First-principles data

Zr on Hf's site next to interstitial H in monoclinic HfO2 (P21/c) (net spin 0 μB at charge +1 and 1 μB at charge 0) was studied in HISS + one-dimensional multiphonon theory with HSE06 coupling (remark: one charge is never the lowest (negative U); near or past the s-wave limit, so it only shows fast capture; such values missed their lab check badly, and real capture can be far faster), where its σn (direct multiphonon, 300 K, q = +1) equals 8.3e-13 cm².
Within r2SCAN + one-dimensional multiphonon theory with HSE06 coupling, silicon-site antimony in beta-Si₃N₄ (P6₃/m, #176) (total magnetic moment 0 μB for q = -1 and 1 μB for q = -2) (remark: it has rearranged away from the named sites; such values missed their lab check badly, and real capture can be far faster) is found to have a σn (direct multiphonon, 300 K, q = -1) of 3.4e-21 cm².
Within HISS + one-dimensional multiphonon theory with HSE06 coupling, gallium-site mercury in wurtzite GaN (total magnetic moment 2 μB for q = +1 and 1 μB for q = 0) (remark: near or past the s-wave limit, so it only shows fast capture; such values missed their lab check badly, and real capture can be far faster) is found to have a direct multiphonon hole capture cross-section at 300 K, charge state 0 of 8.5e-14 cm².
Within HISS + one-dimensional multiphonon theory with HSE06 coupling, a carbon vacancy defect in 4H-SiC (quasi-cubic (k) C site, total magnetic moment 1 μB for q = +1 and 0 μB for q = 0, metastable configuration for q = 0) (remark: a lower electronic state was found; such values missed their lab check badly, and real capture can be far faster) is found to have a direct multiphonon hole capture cross-section at 300 K, charge state 0 of 1.2e-19 cm².